First-principles data

Tc2Al5 (C2/m); DFT (r2SCAN); volume per atom 14.4 A^3/atom